First-principles data

CsRbInBiI6 (R3); GGA-PBEsol; CBM effective mass: 0.18 m_e
Ba₃Ti₂SnO₉ (Cmm2, no. 35), Ba_{Ti}[0] center, 30-atom cell; HSE12s; computed maximum gap around the Fermi energy: 5.107 eV; computed electronic gap between occupied and empty levels: 5.107 eV
Pt₂PdAl (P4/mbm, no. 127), Ga_{Al} center, 1 in 8; r²SCAN; density of states within about 0.4 eV of the Fermi energy: 0.568 states/eV per atom
PtZnIn (F-43m), (110) surface, 8.7 Å film; HSE12s+SOC; electron work function: 4.30 eV
Ni₈SnAs₂(100) slab (P1̄, no. 2), 8.2 Å film; r²SCAN; surface formation energy: 1.40 J m-2
TaMoS₂Se₂ (P2/m, no. 10); rVV10 (remark: without LO-TO splitting); highest phonon wavenumber at q = 0 (without LO–TO splitting): 368 cm⁻¹
SiBiTe₃ (P3̄1m, no. 162); rVV10; elastic stiffness c13: 13.74 GPa; elastic stiffness c33: 29.23 GPa; elastic stiffness c44: 9.57 GPa; isotropic Poisson ratio (VRH): 0.290
ordered RuAs₁.₅P₀.₅ (Pm, no. 6), Pb_{P} center, 1 in 4; r²SCAN; ΔE_sub: 2.45 eV
V₇Co (Im3̄m, no. 229), Mo_{V} center (next to 8 V), 1 in 28; r²SCAN; density of states within about 0.4 eV of the Fermi energy: 1.188 states/eV per atom
IrPt₁₁Ag₄ (P4/mmm, no. 123), middle pair; GGA-PBEsol; density of states within about 0.4 eV of the Fermi energy: 0.897 states/eV per atom; pairwise interaction energy ΔE_int (positive = repulsive): 0.055 eV
Cu₂CdSiS₄ (Pmn2₁, no. 31), Pt_{Si} center, 1 in 4; DFT-LDA (remark: doubtful: it includes the strain energy of another functional's geometry); ΔE_sub: 2.93 eV
cadmoselite (cadmium selenide), Ti_{Cd} center, 12.5% Ti; DD-RSH-CAM; total spin moment per cell: 2 Bohr magnetons; largest local magnetic moment (spin contribution): 1.644 Bohr magnetons
Sc4RhPd2Au (R-3m), (10-10) surface, 4.0 Å film; r²SCAN; average nearest-neighbor distance ⟨dNN⟩: 2.601 Å; slab thickness between the outermost nuclei: 2.897 Å; minimum interatomic distance: 2.394 Å
Zr₂PdSi₂ (Immm, no. 71); r2SCAN+SOC; density of states within about 0.2 eV of the Fermi energy: 0.569 states/eV per atom
FeCo₄Ge, film with its surfaces parallel to the (100) planes, about 15 Å thick (on the ordered crystal's own axes); HISS; density of states within about 0.2 eV of the Fermi energy: 0.165 states/eV per atom; spin polarisation in the vicinity of the Fermi level: 22.10 %; largest local magnetic moment (spin contribution): 3.265 Bohr magnetons
Ir₃Si₂(112̄0) slab (P3̄m1, no. 164), 7.9 Å film; optB86b-vdW; density of states within about 0.2 eV of the Fermi energy: 0.589 states/eV per atom
palladium silicide (Pd₂Si) (P31m, no. 157), Li_{Si} center (site 2 of 2), 1 in 9; GGA-PBEsol; unit cell dimension a: 6.496 Å; c: 3.421 Å; average nearest-neighbor distance at the 9-coordinate dopant site: 2.651 Å; relative change in volume per atom: 0.142 %
CoGa₂Al₆ (Immm, no. 71); MACE-MPA-0 (machine-learned potential) (remark: without LO-TO splitting); highest phonon wavenumber at q = 0 (without LO–TO splitting): 304 cm⁻¹
Ga4Al2P3Sb2As (R3); r²SCAN; crystal density: 4.402 g cm⁻³; average nearest-neighbor distance ⟨dNN⟩: 2.427 Å; unit cell dimension a: 6.976 Å; c: 19.98 Å; mean separation ⟨d⟩ between gallium and its 4 closest neighbors: 2.483 Å
BeZnTe2 (I-42d), (110) surface, 10.3 Å film; vdW-DF-cx (remark: doubtful: it includes the strain energy of another functional's geometry); surface formation energy: 0.51 J m-2
Hg₂Zn₂STe₃(010) slab (Cm, no. 8), 10.8 Å film; HSE12; ionisation energy: 5.87 eV
cotunnite hafnia (Pnma, no. 62), Co_{Hf} center, 25% Co; vdW-DF-C09; total spin moment per cell: 1 Bohr magnetons; largest local magnetic moment (spin contribution): 0.792 Bohr magnetons
monteponite (cadmium oxide), As_{O} center, 1 in 16; GGA-PBEsol; density of states within about 0.4 eV of the Fermi energy: 0.234 states/eV per atom
TaPtCuZn (F4̄3m, no. 216), Fe_{Pt} center, 1 in 8; BEEF-vdW; density of states within about 0.4 eV of the Fermi energy: 0.505 states/eV per atom